First-principles data

When an O atom (bonded to 1 In, 1 Ga and 1 Zn; 3.32 Å from the defect) at an O vacancy (charge +2; the missing O was bonded to 2 Ga and 1 Zn; nearest metals Ga at 2.1 Å, Zn at 2.2 Å, Ga at 2.6 Å, Zn at 3.0 Å and In at 3.2 Å) in non-crystalline InGaZnO4 is calculated with r²SCAN (remark: not checked against measurements; a learned potential made the glass; without the cell's charged background, about 0.2 eV higher per unit of positive charge; with the core hole its sign may differ), the initial-state oxygen 1s core-electron binding energy minus its mean value in the film without defects is -0.13 eV and the O 1s binding energy shift without final-state effects, relative to the same atom in the absence of the defect is -0.02 eV.